DFT results

PET-OMAD-S (machine-learned potential) predicts that rock salt sodium bromide (+3.38% [110]/[001] shear strain) has a total energy per atom referenced to zero strain of 0.876 meV atom⁻¹ and a stress in shear of 0.318 GPa.